We ran PBE+U on HfO8SiZr2 (Cmm2) and found that its directionally averaged hole effective mass (harmonic mean) is 2.426 m_e.
When WB4 (Immm) is calculated with rev-vdW-DF2, the electronic DOS in a window of about ±0.2 eV centered on the Fermi energy is 0.084 states/eV per atom.
When HfN2W (P-6m2) is calculated with GGA-PBEsol, the mean atomic volume is 10.6 Å³ per atom.
We ran DFT-LDA on PS3Ti (R-3) (+2% biaxial (0001) strain at constant perpendicular cell length) and found that its electronic DOS in a window of about ±0.2 eV centered on the Fermi energy is 0.541 states/eV per atom, its spin polarization near the Fermi level is 8.69 % and its largest atomic spin magnetic moment is 0.382 μ_B.